r2SCAN predicts that a Ga atom (neighbours O at 1.85, 1.87, 1.89 and 1.95 Å; nearest metal Zn at 3.12 Å; 3.78 Å from the defect) at an O vacancy (charge +2; the missing O was bonded to 3 In and 1 Ga; nearest metals In at 2.2 Å, Ga at 2.2 Å, In at 2.4 Å, In at 2.9 Å and Zn at 3.5 Å) in amorphous InGaZnO4 (remark: such values missed their lab check; a learned potential made the glass) has a ⁷¹Ga C_Q of 18.4 MHz and an asymmetry parameter η of the electric field gradient tensor of 0.49.